DFT results

Q: What does RPBE//rev-vdW-DF2 give for the reaction Rh(cod)(Cp)* + O* → Rh(cyclo[CCHCHCHCH])(cod)* + OH* on Rh(111) (cod: 1,5-cyclooctadiene)?
A: The energy barrier measured from the isolated adsorbed reactants is 1.22 eV.

Q: What does one-shot HSE06 on r2SCAN+rVV10 orbitals and geometries give for a free-standing ZrO2 slab (parent phase: monoclinic P21/c, orientation: (100), cation layers: 6) (clean slab with optimized in-plane lattice vectors, areas as cleaved) (remark: this method missed its lab check; the k-mesh can miss a band edge)?
A: The ionisation potential from the bulk valence band maximum averaged over the two faces is 8.52 eV.

Task: estimate the rev-vdW-DF2 result for CH3C(C)CH3(a) → CH3C(C)CH2(a) + H(a) on the Ru(10-15) facet (remark: not checked against measurements).
Answer: ΔE of reaction with adsorbates at infinite separation -0.68 eV

Q: What does LDA give for wurtzite GaN with La on 33.3% of the cation sites ((0001) film at +1% biaxial strain, one quasi-random Ga32La16N48 cell) (remark: not checked against measurements)?
A: The c-axis longitudinal speed of sound under open-circuit conditions is 5.61 km/s.

Task: estimate the RPBE//r2SCAN+rVV10 result for bare W(110) (0.85 nm² cell).
Answer: surface work function 4.64 eV

Q: What does PBEsol give for a kink in the step along [1-11] on the (110) surface of Mo (Im-3m) (unreconstructed, from the vicinal (15 10 -3) surface with kinks 9.9 Å apart and terraces 8.7 Å wide, for the Mo atom with 11 neighbours within 3.25 Å)?
A: The outward displacement from the bulk position normal to the vicinal surface is -0.02 Å, the mean bond strain with respect to the bulk crystal is -0.6 % and the centroid of the occupied d-projected DOS with respect to E_F is -2.30 eV.

Task: estimate the LC-ωPBE-D3(BJ)/SMD//B3LYP-D4 with no outer waters result for the aqueous conversion of [Si(C2O4)2(OH)(H2O)]⁻ (octahedral, singlet, ligand bound by 4 carboxyl O) to [Si(C2O4)2(OH)]⁻ (trigonal bipyramidal, singlet, ligand bound by 4 carboxyl O) (balanced by liquid water; ligand, in any protonation state: oxalate) (remark: not checked against measurements).
Answer: Gibbs energy change under standard-state conditions at 25 °C -4.5 kJ mol⁻¹

Task: estimate the LAK on r2SCAN geometries result for a Zn atom (bonded to 3 O and 1 H; to 4 O without the defect; 1.75 Å from the defect) at interstitial H (charge -1; as H on metal; nearest metals Ga at 1.6 Å, Zn at 1.7 Å, In at 2.9 Å, Zn at 3.0 Å and Zn at 3.5 Å) in amorphous InGaZnO4 (a-InGaZnO4) (remark: such values missed their lab check; a learned potential made the glass; usually not the lowest form at this charge; includes a lasting rearrangement of the glass).
Answer: ⁶⁷Zn quadrupole coupling constant (C_Q) -24.8 MHz

Q: What does HSE06 on r2SCAN geometries give for an O atom (neighbours Ga at 1.88 Å (which has 4 O), In at 2.08 Å (6 O), In at 2.16 Å (5 O); 3.24 Å from the defect) at an O vacancy holding two H (charge +1; as H2; the missing O was bonded to 1 In, 2 Ga and 1 Zn; nearest metals Ga at 2.1 Å, Ga at 2.3 Å, In at 2.4 Å, Zn at 2.8 Å and Ga at 3.4 Å) in amorphous InGaZnO_x (In/Ga/Zn molar ratio 2/3/1) (remark: a learned potential made the glass; this form is never the stable one in HSE06)?
A: The s contribution to the local spin moment in the PAW sphere is 0.012 electrons and the p spin population ρ_p inside the atom's PAW sphere is 0.041 electrons.

Q: What does r2SCAN give for a substitutional titanium impurity at the ruthenium site (Ti_{Ru}) in ruthenium monosilicide (#221) (remark: not checked against measurements; it's magnetic in only some functionals)?
A: The defect formation energy relative to the lowest-energy Ti site at the Ru-rich limit where a native defect becomes spontaneous is 1.37 eV, the defect formation energy relative to the lowest-energy Ti site at the Si-rich limit where a native defect becomes spontaneous is 0.00 eV and the formation energy relative to the most stable Ti site, at the midpoint of the chemical potential range is 0.64 eV.

Q: What does r2SCAN give for an O atom (bonded to 3 Ga; 3.27 Å from the defect) (the higher in shift of 2 such) at interstitial H (charge +1; as a hydroxyl; nearest metals Ga at 2.4 Å, Ga at 2.5 Å, Ga at 2.6 Å, Ga at 2.7 Å and Ga at 3.2 Å) in amorphous Ga2O3 (remark: not checked against measurements; a learned potential made the glass; without the cell's charged background, about 0.2 eV higher per unit of positive charge; with the core hole its sign may differ)?
A: The O 1s binding energy shift without final-state effects, relative to the O average in the defect-free film is 0.10 eV and the initial-state O 1s core-level binding energy shift relative to the same atom in the defect-free structure is 0.27 eV.

Task: estimate the r2SCAN on r2SCAN+rVV10 geometries result for a freestanding (110)-oriented rutile TiO2 (P42/mnm) film 4 cation layers thick ((2×1) surface cell of 38 Å², 2 H2O adsorbed per side) (remark: not checked against measurements; these methods wrongly put other TiO2 phases below rutile).
Answer: total energy minus the energies of bulk rutile (P42/mnm) and isolated H2O at 0 K -65.4 meV per cation

Q: What does r2SCAN+rVV10//rev-vdW-DF2 give for the reaction Ti(N(CH3)2)Cl* → Ti(N(CH3)2)* + Cl* on Al-terminated Al3Ti(110) (remark: the same calculation in rev-vdW-DF2 missed its lab check; may include the slab's own magnetism; the program warned about an electronic state)?
A: The transition-state energy relative to the adsorbed reactant is 0.94 eV.

Task: estimate the r2SCAN+rVV10//PBE0-D3(BJ) result for the gas-phase reaction Al(CH3CH(CH3)O)(CH3)2 → AlH(CH3)2 + CH3C(CH3)O (remark: the same calculation in ωB97M-V missed its lab check on main-group barriers; the saddle lies below the separated products).
Answer: one-step enthalpy of activation, 298 K 121.2 kJ mol⁻¹

Task: estimate the PBEsol result for Ru at the Ir/TiN coincidence phase boundary with (111) planes facing each other and Ti-terminated TiN (one solute atom per 1.02 nm², with TiN strained 0.8% and 0.8% to fit a 16:13 surface-cell match at 13.9° rotation) (remark: the same calculation in r2SCAN missed its lab check; an idealized interface, with no sites tried inside the TiN; the conductor would break within itself first).
Answer: ΔW_sep per solute atom (Rice-Wang), solute on the TiN fracture surface, negative for embrittlement 0.62 eV

Task: estimate the rev-vdW-DF2 result for Se-for-In substitution in a freestanding monolayer of InSe (remark: such values missed their lab check).
Answer: ε(0/−) − E_v 0.91 eV, E_c − ε(0/−) 0.56 eV, absolute (0/-1) transition level (vacuum level = 0) -5.25 eV, ε(−/2−) − E_v 2.38 eV, E_c − ε(−/2−) -0.92 eV and absolute (-1/-2) transition level (vacuum level = 0) -3.78 eV

Q: What does HSEsol give for a substitutional zinc impurity at the aluminum site (Zn_{Al}) in α-aluminum oxide (#167) (ground-state structure at each charge state q) (remark: not checked against measurements)?
A: The ε(0/−) − E_v is 1.06 eV, the ∂(ε(0/-1) − E_VBM)/∂P is 9 meV/GPa and the d(E_C − E_T)/dp, 0/-1 level is 41 meV/GPa.

Q: What does transition-state theory on HSE06-D3(BJ)//r2SCAN+rVV10 give for the reaction N-H* + Si2Cl6 → N-Si(SiCl3)Cl2* + HCl (first ligand exchange; SiCl3 = trichlorosilyl) on β-Si3N4(0001) surface with 6.0 NH2/nm² and 6.0 NH/nm² (in-plane supercell area 1.50 nm²) (remark: r2SCAN+rVV10 missed its lab check on barriers)?
A: The log10(rate/s⁻¹) per free site from the gas at 1 Torr, 100 °C is 4.4, the log10(rate/s⁻¹) per free site from the gas at 1 Torr, 200 °C is 3.3, the log10(rate/s⁻¹) per free site from the gas at 1 Torr, 300 °C is 2.6, the log10(rate/s⁻¹) per free site from the gas at 1 Torr, 400 °C is 2.1, the log10 of the rate coefficient in s⁻¹ for crossing the barrier out of the adsorbed state at 100 °C is 4.9 and the log10 of the rate coefficient in s⁻¹ for crossing the barrier out of the adsorbed state at 200 °C is 6.6.

Task: estimate the rev-vdW-DF2 result for the reaction AlH(CH3)2F* + TaF4* → Ta(CH3)F4* + AlH(CH3)F* on Al-terminated Al3Ta(110) (remark: this method puts whole depositions too far uphill).
Answer: ΔE of reaction with adsorbates at infinite separation -0.01 eV

Task: estimate the r2SCAN result for a carbon interstitial (C_{i}) in zinc-blende GeSi (an ordered alloy, charge +1, C2v symmetry).
Answer: average C–Si bond length (2 bonds of the defect C, 64-site supercell, single k-point) 1.836 Å and total magnetic moment (spin contribution) 1 Bohr magnetons

Q: What does PBE0-D3(BJ)//ωB97X-D3(BJ) give for the Ir(OH) + O⁺ + 2e⁻ channel in the electron ionization of gas-phase IrO(OH) (remark: not checked against measurements; includes a large, rough spin-orbit shift)?
A: The 0 K thermochemical limit for the reaction is 19.49 eV.

Task: estimate the r2SCAN+rVV10 result for the reaction Si-H + HBr → Si-Br + H2 of one molecule with one Si-H bond in amorphous Si36N22C28H54 (SiCN:H, [H] = 39 at.%) (one 1.5 Å bond chosen for a low-energy saddle point, first coordination shell 1 H + 2 N + 1 C around the attacked Si and 1 Si around the leaving H) (remark: not checked against measurements; the glass is a bond-switching model).
Answer: encounter complex energy relative to the infinitely separated molecule and glass -0.52 eV

Task: estimate the RPBE//rev-vdW-DF2 result for Ti(CH3NCH2)(N(CH3)2)Cl2 adsorbed on Al-terminated γ-TiAl(110) (remark: the same calculation in rev-vdW-DF2 missed its lab check).
Answer: formation energy w.r.t. Ti(s) + CH4(g) + NH3(g) + HCl(g) + H2(g) 1.31 eV

Task: estimate the r2SCAN+rVV10//rev-vdW-DF2 result for bromine transfer from adsorbed SiHBr to the Si-terminated TiSi(210) surface (b < c < a setting) to form adsorbed SiH (remark: not checked against measurements).
Answer: ΔE of reaction with adsorbates at infinite separation 0.04 eV

Q: What does CCSD(T)//ωB97X-D3(BJ) give for the reaction TiF2(OH)2(g) + e⁻ → TiF2(OH)⁻(g) + OH(g) (remark: not checked against measurements; spin-contaminated)?
A: The 0 K thermochemical limit for the reaction is 3.97 eV.

Q: What does optB88-vdW on rev-vdW-DF2 geometries give for an ordered monolayer of the alcohol C18H38O (R-OH → RO* + H*, R = octadecyl, H* on a surface anion) on bare monoclinic WO3(001) (3.69 molecules per nm², 2 per cell) (remark: not checked against measurements; protons moved, so the layer isn't quite the equation's product)?
A: The per-molecule reaction energy ΔE_r (from the uncoated surface and gaseous reactant, ΔE_r < 0 favorable) is -3.36 eV.

Q: What does HSE06 give for B-doped wurtzite Ga0.75Sc0.25N with B on 12.5% of cation sites (stress-free, Ga30Sc12B6N48 SQS supercell, one configuration) (remark: not checked against measurements)?
A: The clamped static relative permittivity perpendicular to the c axis is 11.46 and the κ_33 (static, fixed strain) is 13.75.

Task: estimate the r2SCAN+rVV10 result for a T-phase (P42/nmc) HfO2 (110) film with 7 layers of metal ions and vacuum on both sides (indexing cell: 3.6 × 3.6 × 5.2 Å, adsorbates: none, symmetry: constrained) (remark: not checked against measurements; keeps its phase only while its symmetry is held; the k-mesh can miss a band edge).
Answer: ionisation energy I (mean of top and bottom faces) 7.52 eV, average electron affinity (EA) of the top and bottom surfaces 3.57 eV and theoretical energy gap (counting any surface states) 3.95 eV

Q: What does r2SCAN with HSE06 band edges give for a substitutional barium impurity at the carbon site (Ba_{C}) in 4H-silicon carbide (2b site, 4-fold coordinated by Si, average neighbour distance 1.88 Å, at the chemical potentials giving the lowest formation energy, μ_Ba = -0.74 eV and μ_C = -0.28 eV referenced to the elements) (remark: an unsure finite-size correction; not converged with the cell's size; not checked against measurements)?
A: The formation energy at the VBM for charge state +5 is 7.33 eV.

Task: estimate the PBEsol result for Mn at the Rh/TiN coincidence phase boundary with (111) planes facing each other and Ti-terminated TiN (one solute atom per 1.00 nm², with TiN strained -0.4% and -0.4% to fit a 16:13 surface-cell match at 13.9° rotation) (remark: the same calculation in r2SCAN missed its lab check; an idealized interface, with no sites tried inside the TiN; the conductor would break within itself first).
Answer: ΔW_sep per solute atom (Rice-Wang), solute on the TiN fracture surface, negative for embrittlement 1.49 eV

Task: estimate the transition-state theory on r2SCAN+rVV10 (no better than guessing on published processes) result for the initial uptake of bis(cyclopentadienyl)dihydridomolybdenum after the inhibitor aniline (100 Pa; a layer with a one-molecule gap in each cell wherever it stays) on clean Mo(110) vs. amorphous SiO2 with 4.1 OH/nm² (precursor gas at 10 Pa) (remark: this method missed its lab check on sticking probabilities; first steps on ideal surfaces, not a film's selectivity; one patch of a glass that a learned potential made; the slab has a lower form; this approach missed its lab check on selectivity; uptake on Mo(110) may be too high; uptake on SiO2 may be too high).
Answer: log10[uptake rate on Mo(110) / uptake rate on SiO2] at 350 °C 6.5

Task: estimate the r2SCAN on HSE06 geometries result for C on Si's site next to interstitial C in diamond cubic Si (Fd-3m) (charge 0, spin 1, about D2d symmetry, nucleus: Si with 4 Si at 2.35 Å, 3.43 Å from the atom with the most spin, mean of 8 alike).
Answer: Voronoi spin population of the atom 0.040 electrons